Calculated properties

Calculations on Ge₃Sc in Cmcm with DFT (r2SCAN) (remark: metallic, and in good metals electrons carry most of the heat) yield an electronic contribution to the thermal conductivity at 300 K (Wiedemann–Franz law) of 35 W m-1 K-1, a Pugh's ductility index (B/G) of 1.41, a longitudinal elastic wave velocity (vl) of 5.33 km s⁻¹, a shear sound velocity of 3.22 km s⁻¹, an average sound velocity of 3.56 km s⁻¹, a ΘD of 401 K and a minimum lattice thermal conductivity of 0.94 W m-1 K-1.
With DFT (r2SCAN), we obtain for epsilon1-copper germanide (remark: metallic, and in good metals electrons carry most of the heat) an electronic thermal conductivity at 300 K from the Wiedemann–Franz law (PBEsol) of 99 W m-1 K-1, a Pugh's ductility index (B/G) of 2.77, a longitudinal elastic wave velocity (vl) of 4.92 km s⁻¹, a shear sound velocity of 2.43 km s⁻¹, an average sound velocity of 2.73 km s⁻¹, a ΘD of 351 K and a minimum lattice thermal conductivity of 1.0 W m-1 K-1.
With DFT (r2SCAN), we obtain for LuB4 in P4/mbm (remark: metallic, and in good metals electrons carry most of the heat) an electronic contribution to the thermal conductivity at 300 K (Wiedemann–Franz law) of 36 W m-1 K-1, a Pugh's ductility index (B/G) of 1.41, a longitudinal elastic wave velocity (vl) of 7.00 km s⁻¹, a shear sound velocity of 4.23 km s⁻¹, an average sound velocity of 4.67 km s⁻¹, a ΘD of 651 K and a minimum lattice thermal conductivity of 1.9 W m-1 K-1.
Calculations on Al₃ZnZr₂ in R3̄m with DFT (r2SCAN) (remark: metallic, and in good metals electrons carry most of the heat) yield an electronic contribution to the thermal conductivity at 300 K (Wiedemann–Franz law) of 34 W m-1 K-1, a Pugh's ductility index (B/G) of 1.18, a longitudinal elastic wave velocity (vl) of 6.99 km s⁻¹, a shear sound velocity of 4.40 km s⁻¹, an average sound velocity of 4.85 km s⁻¹, a ΘD of 558 K and a minimum lattice thermal conductivity of 1.3 W m-1 K-1.
Calculations on VZn₇ in Fm3̄m with DFT (r2SCAN) (remark: metallic, and in good metals electrons carry most of the heat) yield an electronic contribution to the thermal conductivity at 300 K (Wiedemann–Franz law) of 63 W m-1 K-1, a Pugh's ductility index (B/G) of 2.22, a longitudinal elastic wave velocity (vl) of 4.34 km s⁻¹, a shear sound velocity of 2.30 km s⁻¹, an average sound velocity of 2.57 km s⁻¹, a ΘD of 317 K and a minimum lattice thermal conductivity of 0.85 W m-1 K-1.
With DFT (r2SCAN), we obtain for La₂Pd₂Si in Immm (remark: metallic, and in good metals electrons carry most of the heat) an electronic contribution to the thermal conductivity at 300 K (Wiedemann–Franz law) of 15 W m-1 K-1, a Pugh's ductility index (B/G) of 3.35, a longitudinal elastic wave velocity (vl) of 4.10 km s⁻¹, a shear sound velocity of 1.89 km s⁻¹, an average sound velocity of 2.13 km s⁻¹, a ΘD of 225 K and a minimum lattice thermal conductivity of 0.55 W m-1 K-1.
With DFT (r2SCAN), we obtain for N₃Sc₂Zr₂ in C2/m (remark: metallic, and in good metals electrons carry most of the heat) an electronic contribution to the thermal conductivity at 300 K (Wiedemann–Franz law) of 19 W m-1 K-1, a Pugh's ductility index (B/G) of 1.55, a longitudinal elastic wave velocity (vl) of 7.77 km s⁻¹, a shear sound velocity of 4.58 km s⁻¹, an average sound velocity of 5.08 km s⁻¹, a ΘD of 634 K and a minimum lattice thermal conductivity of 1.7 W m-1 K-1.
With DFT (r2SCAN), we obtain for AuBaMg₂Si in I4mm (remark: metallic, and in good metals electrons carry most of the heat) an electronic contribution to the thermal conductivity at 300 K (Wiedemann–Franz law) of 39 W m-1 K-1, a Pugh's ductility index (B/G) of 1.78, a longitudinal elastic wave velocity (vl) of 4.13 km s⁻¹, a shear sound velocity of 2.34 km s⁻¹, an average sound velocity of 2.60 km s⁻¹, a ΘD of 267 K and a minimum lattice thermal conductivity of 0.58 W m-1 K-1.
With DFT (r2SCAN), we obtain for Pd₂Si₂Th in I4/mmm (remark: metallic, and in good metals electrons carry most of the heat) an electronic contribution to the thermal conductivity at 300 K (Wiedemann–Franz law) of 41 W m-1 K-1, a Pugh's ductility index (B/G) of 2.27, a longitudinal elastic wave velocity (vl) of 5.13 km s⁻¹, a shear sound velocity of 2.71 km s⁻¹, an average sound velocity of 3.03 km s⁻¹, a ΘD of 345 K and a minimum lattice thermal conductivity of 0.86 W m-1 K-1.
Calculations on Ba₂IrO₃ in Immm with DFT (r2SCAN) (remark: metallic, and in good metals electrons carry most of the heat) yield an electronic contribution to the thermal conductivity at 300 K (Wiedemann–Franz law) of 61 W m-1 K-1, a Pugh's ductility index (B/G) of 2.11, a longitudinal elastic wave velocity (vl) of 4.67 km s⁻¹, a shear sound velocity of 2.52 km s⁻¹, an average sound velocity of 2.81 km s⁻¹, a ΘD of 323 K and a minimum lattice thermal conductivity of 0.80 W m-1 K-1.
With DFT (r2SCAN), we obtain for PrPtSb in P6₃mc (remark: metallic, and in good metals electrons carry most of the heat) an electronic contribution to the thermal conductivity at 300 K (Wiedemann–Franz law) of 13 W m-1 K-1, a Pugh's ductility index (B/G) of 2.46, a longitudinal elastic wave velocity (vl) of 3.81 km s⁻¹, a shear sound velocity of 1.95 km s⁻¹, an average sound velocity of 2.19 km s⁻¹, a ΘD of 223 K and a minimum lattice thermal conductivity of 0.50 W m-1 K-1.
With DFT (r2SCAN), we obtain for CGeTa₂ in P6₃/mmc (remark: metallic, and in good metals electrons carry most of the heat) an electronic contribution to the thermal conductivity at 300 K (Wiedemann–Franz law) of 40 W m-1 K-1, a Pugh's ductility index (B/G) of 1.98, a longitudinal elastic wave velocity (vl) of 5.37 km s⁻¹, a shear sound velocity of 2.95 km s⁻¹, an average sound velocity of 3.29 km s⁻¹, a ΘD of 405 K and a minimum lattice thermal conductivity of 1.1 W m-1 K-1.
Calculations on Al₃Co₂ in I4/mmm with DFT (r2SCAN) (remark: metallic, and in good metals electrons carry most of the heat) yield an electronic thermal conductivity at 300 K from the Wiedemann–Franz law (PBEsol) of 33 W m-1 K-1, a Pugh's ductility index (B/G) of 1.60, a longitudinal elastic wave velocity (vl) of 7.39 km s⁻¹, a shear sound velocity of 4.31 km s⁻¹, an average sound velocity of 4.79 km s⁻¹, a ΘD of 619 K and a minimum lattice thermal conductivity of 1.7 W m-1 K-1.
With DFT (r2SCAN), we obtain for CInY₂ in R3̄m (remark: metallic, and in good metals electrons carry most of the heat) an electronic contribution to the thermal conductivity at 300 K (Wiedemann–Franz law) of 13 W m-1 K-1, a Pugh's ductility index (B/G) of 2.72, a longitudinal elastic wave velocity (vl) of 4.39 km s⁻¹, a shear sound velocity of 2.18 km s⁻¹, an average sound velocity of 2.45 km s⁻¹, a ΘD of 257 K and a minimum lattice thermal conductivity of 0.60 W m-1 K-1.
With DFT (r2SCAN), we obtain for BaGaPtSn₂ in I4mm (remark: metallic, and in good metals electrons carry most of the heat) an electronic contribution to the thermal conductivity at 300 K (Wiedemann–Franz law) of 28 W m-1 K-1, a Pugh's ductility index (B/G) of 1.95, a longitudinal elastic wave velocity (vl) of 3.68 km s⁻¹, a shear sound velocity of 2.03 km s⁻¹, an average sound velocity of 2.26 km s⁻¹, a ΘD of 230 K and a minimum lattice thermal conductivity of 0.50 W m-1 K-1.
With DFT (r2SCAN), we obtain for IrSi₃Th in I4mm (remark: metallic, and in good metals electrons carry most of the heat) an electronic contribution to the thermal conductivity at 300 K (Wiedemann–Franz law) of 18 W m-1 K-1, a Pugh's ductility index (B/G) of 2.23, a longitudinal elastic wave velocity (vl) of 4.97 km s⁻¹, a shear sound velocity of 2.63 km s⁻¹, an average sound velocity of 2.94 km s⁻¹, a ΘD of 336 K and a minimum lattice thermal conductivity of 0.84 W m-1 K-1.
Calculations on AuLa₂Si in Amm2 with DFT (r2SCAN) (remark: metallic, and in good metals electrons carry most of the heat) yield an electronic contribution to the thermal conductivity at 300 K (Wiedemann–Franz law) of 6.2 W m-1 K-1, a Pugh's ductility index (B/G) of 2.33, a longitudinal elastic wave velocity (vl) of 3.64 km s⁻¹, a shear sound velocity of 1.90 km s⁻¹, an average sound velocity of 2.13 km s⁻¹, a ΘD of 210 K and a minimum lattice thermal conductivity of 0.46 W m-1 K-1.
With DFT (r2SCAN), we obtain for plutonium disilicide (PuSi₂) in P6/mmm (remark: metallic, and in good metals electrons carry most of the heat) an electronic thermal conductivity at 300 K from the Wiedemann–Franz law (PBEsol) of 15 W m-1 K-1, a Pugh's ductility index (B/G) of 1.52, a longitudinal elastic wave velocity (vl) of 4.62 km s⁻¹, a shear sound velocity of 2.73 km s⁻¹, an average sound velocity of 3.03 km s⁻¹, a ΘD of 339 K and a minimum lattice thermal conductivity of 0.79 W m-1 K-1.
Calculations on C15b Cu₄MgSn with DFT (r2SCAN) (remark: metallic, and in good metals electrons carry most of the heat) yield an electronic contribution to the thermal conductivity at 300 K (Wiedemann–Franz law) of 76 W m-1 K-1, a Pugh's ductility index (B/G) of 1.80, a longitudinal elastic wave velocity (vl) of 5.12 km s⁻¹, a shear sound velocity of 2.89 km s⁻¹, an average sound velocity of 3.22 km s⁻¹, a ΘD of 395 K and a minimum lattice thermal conductivity of 1.0 W m-1 K-1.
Calculations on NScSnTi in P6₃mc with DFT (r2SCAN) (remark: metallic, and in good metals electrons carry most of the heat) yield an electronic contribution to the thermal conductivity at 300 K (Wiedemann–Franz law) of 36 W m-1 K-1, a Pugh's ductility index (B/G) of 1.53, a longitudinal elastic wave velocity (vl) of 6.46 km s⁻¹, a shear sound velocity of 3.82 km s⁻¹, an average sound velocity of 4.23 km s⁻¹, a ΘD of 504 K and a minimum lattice thermal conductivity of 1.3 W m-1 K-1.
With DFT (r2SCAN), we obtain for ScZn₆Zr in P6̄m2 (remark: metallic, and in good metals electrons carry most of the heat) an electronic thermal conductivity at 300 K from the Wiedemann–Franz law (PBEsol) of 28 W m-1 K-1, a Pugh's ductility index (B/G) of 3.66, a longitudinal elastic wave velocity (vl) of 4.47 km s⁻¹, a shear sound velocity of 2.00 km s⁻¹, an average sound velocity of 2.26 km s⁻¹, a ΘD of 267 K and a minimum lattice thermal conductivity of 0.74 W m-1 K-1.
With DFT (r2SCAN), we obtain for ZrAl3-type MgPd₃ (remark: metallic, and in good metals electrons carry most of the heat) an electronic contribution to the thermal conductivity at 300 K (Wiedemann–Franz law) of 42 W m-1 K-1, a Pugh's ductility index (B/G) of 3.34, a longitudinal elastic wave velocity (vl) of 4.63 km s⁻¹, a shear sound velocity of 2.14 km s⁻¹, an average sound velocity of 2.41 km s⁻¹, a ΘD of 290 K and a minimum lattice thermal conductivity of 0.81 W m-1 K-1.
Calculations on YRuGa5 in P4/mmm with DFT (r2SCAN) (remark: metallic, and in good metals electrons carry most of the heat) yield an electronic contribution to the thermal conductivity at 300 K (Wiedemann–Franz law) of 35 W m-1 K-1, a Pugh's ductility index (B/G) of 1.74, a longitudinal elastic wave velocity (vl) of 4.92 km s⁻¹, a shear sound velocity of 2.81 km s⁻¹, an average sound velocity of 3.12 km s⁻¹, a ΘD of 354 K and a minimum lattice thermal conductivity of 0.85 W m-1 K-1.
With DFT (r2SCAN), we obtain for η-MgZn₂ (remark: metallic, and in good metals electrons carry most of the heat) an electronic contribution to the thermal conductivity at 300 K (Wiedemann–Franz law) of 60 W m-1 K-1, a Pugh's ductility index (B/G) of 1.78, a longitudinal elastic wave velocity (vl) of 4.96 km s⁻¹, a shear sound velocity of 2.81 km s⁻¹, an average sound velocity of 3.13 km s⁻¹, a ΘD of 369 K and a minimum lattice thermal conductivity of 0.93 W m-1 K-1.
With DFT (r2SCAN), we obtain for Cr3Si-type HgZr₃ (remark: metallic, and in good metals electrons carry most of the heat) an electronic contribution to the thermal conductivity at 300 K (Wiedemann–Franz law) of 26 W m-1 K-1, a Pugh's ductility index (B/G) of 1.73, a longitudinal elastic wave velocity (vl) of 4.64 km s⁻¹, a shear sound velocity of 2.65 km s⁻¹, an average sound velocity of 2.94 km s⁻¹, a ΘD of 314 K and a minimum lattice thermal conductivity of 0.71 W m-1 K-1.
With DFT (r2SCAN), we obtain for ordered ZrCuGe₀.₅Si₀.₅P in P4̄m2 (remark: metallic, and in good metals electrons carry most of the heat) an electronic contribution to the thermal conductivity at 300 K (Wiedemann–Franz law) of 45 W m-1 K-1, a Pugh's ductility index (B/G) of 1.52, a longitudinal elastic wave velocity (vl) of 6.48 km s⁻¹, a shear sound velocity of 3.83 km s⁻¹, an average sound velocity of 4.25 km s⁻¹, a ΘD of 508 K and a minimum lattice thermal conductivity of 1.3 W m-1 K-1.
With DFT (r2SCAN), we obtain for Ca3Al2Si2 in Immm (remark: metallic, and in good metals electrons carry most of the heat) an electronic contribution to the thermal conductivity at 300 K (Wiedemann–Franz law) of 18 W m-1 K-1, a Pugh's ductility index (B/G) of 1.37, a longitudinal elastic wave velocity (vl) of 6.84 km s⁻¹, a shear sound velocity of 4.16 km s⁻¹, an average sound velocity of 4.60 km s⁻¹, a ΘD of 471 K and a minimum lattice thermal conductivity of 1.0 W m-1 K-1.
Calculations on Al₆PdRu₅ in Immm with DFT (r2SCAN) (remark: metallic, and in good metals electrons carry most of the heat) yield an electronic contribution to the thermal conductivity at 300 K (Wiedemann–Franz law) of 59 W m-1 K-1, a Pugh's ductility index (B/G) of 1.83, a longitudinal elastic wave velocity (vl) of 6.77 km s⁻¹, a shear sound velocity of 3.81 km s⁻¹, an average sound velocity of 4.24 km s⁻¹, a ΘD of 532 K and a minimum lattice thermal conductivity of 1.4 W m-1 K-1.
With DFT (r2SCAN), we obtain for Mg₃Rh₄Ta in R3̄m (remark: metallic, and in good metals electrons carry most of the heat) an electronic contribution to the thermal conductivity at 300 K (Wiedemann–Franz law) of 75 W m-1 K-1, a Pugh's ductility index (B/G) of 1.97, a longitudinal elastic wave velocity (vl) of 5.37 km s⁻¹, a shear sound velocity of 2.95 km s⁻¹, an average sound velocity of 3.29 km s⁻¹, a ΘD of 398 K and a minimum lattice thermal conductivity of 1.0 W m-1 K-1.
With DFT (r2SCAN), we obtain for Rh₃SbZn₂ in P3̄m1 (remark: metallic, and in good metals electrons carry most of the heat) an electronic thermal conductivity at 300 K from the Wiedemann–Franz law (PBEsol) of 38 W m-1 K-1, a Pugh's ductility index (B/G) of 3.85, a longitudinal elastic wave velocity (vl) of 4.85 km s⁻¹, a shear sound velocity of 2.13 km s⁻¹, an average sound velocity of 2.41 km s⁻¹, a ΘD of 294 K and a minimum lattice thermal conductivity of 0.85 W m-1 K-1.
With DFT (r2SCAN), we obtain for Ca₂In₃Zn in Cm (remark: metallic, and in good metals electrons carry most of the heat) an electronic contribution to the thermal conductivity at 300 K (Wiedemann–Franz law) of 23 W m-1 K-1, a Pugh's ductility index (B/G) of 1.63, a longitudinal elastic wave velocity (vl) of 3.98 km s⁻¹, a shear sound velocity of 2.31 km s⁻¹, an average sound velocity of 2.56 km s⁻¹, a ΘD of 260 K and a minimum lattice thermal conductivity of 0.55 W m-1 K-1.
With DFT (r2SCAN), we obtain for Mg2Ni3Ga in R-3m (remark: metallic, and in good metals electrons carry most of the heat) an electronic contribution to the thermal conductivity at 300 K (Wiedemann–Franz law) of 65 W m-1 K-1, a Pugh's ductility index (B/G) of 1.79, a longitudinal elastic wave velocity (vl) of 6.04 km s⁻¹, a shear sound velocity of 3.42 km s⁻¹, an average sound velocity of 3.80 km s⁻¹, a ΘD of 475 K and a minimum lattice thermal conductivity of 1.3 W m-1 K-1.